DFT results

PBEsol gives ordered MgSiP0.5Sb0.5As (space group C2) (+3% biaxial strain parallel to (001)) (remark: doubtful) a mean high-frequency relative permittivity of 11.25 and a static refractive index n(0) averaged over directions of 3.354.
r2SCAN predicts that TlI (space group Fm-3m) has a mean high-frequency relative permittivity of 5.299, a static refractive index n(0) averaged over directions of 2.302 and an optical anisotropy Δn (n_e − n_o) of 0.000. As measured, TlI (Cmcm) has an electronic permittivity of 7.7 (square of refractive index, labelled sodium D line) and a refractive index of 2.72 (at 650 nm, 298 K).
r2SCAN predicts that BaAl2O4 (space group Ama2) has a mean high-frequency relative permittivity of 2.869 and a static refractive index n(0) averaged over directions of 1.694. In experiments on BaAl2O4 (P63), the refractive index is 1.683 (at 589 nm).
PBEsol gives RbTaSICl3 (space group P1) a mean high-frequency relative permittivity of 4.131 and a static refractive index n(0) averaged over directions of 2.033.
PBEsol gives Sc2S3 (space group C2/m) (under uniaxial strain of -2.25% in the [010] direction, other dimensions fixed) (remark: doubtful) a mean high-frequency relative permittivity of 8.711 and a static refractive index n(0) averaged over directions of 2.951.
PBEsol predicts that Ba4PI4Br (space group C2/m) has a mean high-frequency relative permittivity of 4.294 and a static refractive index n(0) averaged over directions of 2.072.
LDA gives SrCaGaSbO6 (space group I-4) a mean high-frequency relative permittivity of 4.336, a static refractive index n(0) averaged over directions of 2.082 and an optical anisotropy Δn (n_e − n_o) of 0.014.
r2SCAN+D3(BJ) gives La6MoO12 (space group R-3) a mean high-frequency relative permittivity of 4.581, a static refractive index n(0) averaged over directions of 2.140 and an optical anisotropy Δn (n_e − n_o) of -0.070.
PBEsol predicts that MgPo (space group F-43m) (remark: doubtful) has a mean high-frequency relative permittivity of 7.173 and a static refractive index n(0) averaged over directions of 2.678.
EV93 gives CdIn2SiO6 (space group R3) (+0.75% biaxial strain in the (0001) plane) a mean high-frequency relative permittivity of 4.329, a static refractive index n(0) averaged over directions of 2.080 and an optical anisotropy Δn (n_e − n_o) of -0.064.
PBEsol gives ordered Ga0.8Al0.2As (space group I-4) (remark: doubtful) a mean high-frequency relative permittivity of 12.85 and a static refractive index n(0) averaged over directions of 3.584.
PBEsol+D3(BJ) gives AgAl3As2Te2 (space group P-4m2) (remark: doubtful) a mean high-frequency relative permittivity of 9.565 and a static refractive index n(0) averaged over directions of 3.093.
HLE16 predicts that PbTa2O6 (space group P4/mmm) (+0.75% [001] uniaxial strain) has a mean high-frequency relative permittivity of 5.883, a static refractive index n(0) averaged over directions of 2.426 and an optical anisotropy Δn (n_e − n_o) of -0.038.
PBEsol gives Y2SnTe4 (space group C2/m) (remark: doubtful) a mean high-frequency relative permittivity of 13.43 and a static refractive index n(0) averaged over directions of 3.664.
PBEsol predicts that Y2Ag2Se3S (space group Cm) has a mean high-frequency relative permittivity of 8.387 and a static refractive index n(0) averaged over directions of 2.896.
LDA predicts that YAgSe2 (space group P3m1) has a mean high-frequency relative permittivity of 8.459, a static refractive index n(0) averaged over directions of 2.908 and an optical anisotropy Δn (n_e − n_o) of -0.043.